When the (11-20) surface of AgAuPdSn (space group P3m1) (7.7 Å film) is calculated with DFT (PBEsol), the electron work function is 4.41 eV.
When a (110)-cut slab of HgTl (roughly 11 Å in thickness, outermost Hg sites occupied by Mg) is calculated with HSE03, the electron work function is 3.70 eV.
When a (100) slab of orthorhombic LaRu2GeN (space group Cmcm, no. 63) (film thickness 5.9 Å) is calculated with hybrid DFT (HSE06), the electron work function is 3.92 eV.
We ran DFT (r2SCAN) on a (11-20) slab of rhombohedral CoNi2Cu (space group R-3m, no. 166) (film thickness 3.7 Å) and found that its electron work function is 4.23 eV.
We ran r2SCAN+rVV10 on a (110) slab of cubic ScIrCoIn (space group F-43m, no. 216) (film thickness 6.7 Å) and found that its electron work function is 4.29 eV.
When the (101) surface of SrGa6 (space group P4/nbm) (9.5 Å film) is calculated with HISS (remark: doubtful: the cells may differ in a second way, such as a distortion that only some of them made, so their differences needn't come from the stated change), the electron work function is 3.89 eV.
We ran r2SCAN+rVV10 on the (001) surface of La3GeS2 (space group Immm) (12.5 Å film) and found that its electron work function is 2.12 eV.
When a (101) slab of tetragonal TiNb4Ge3 (space group I4/mcm, no. 140) (film thickness 4.5 Å) is calculated with DFT (PBEsol), the electron work function is 4.12 eV.
When a (110) slab of tetragonal V4MoMn5 (space group P4/mmm, no. 123) (film thickness 6.0 Å) is calculated with r2SCAN+rVV10 (remark: doubtful), the electron work function is 4.86 eV.
We ran HSE06+D3(BJ) on a two-dimensional structure of monoclinic AsP (space group C2/m, no. 12) (5-layer slab) and found that its electron work function is 4.34 eV.
We ran r2SCAN+SOC on a (10-10) slab of hexagonal MgPdGa (space group P-62m, no. 189) (film thickness 21.3 Å) and found that its electron work function is 4.27 eV.
We ran hybrid DFT (HSE06) on a (001) slab of monoclinic RhAsP (space group P2_1/c, no. 14) (film thickness 8.2 Å) and found that its electron work function is 5.01 eV.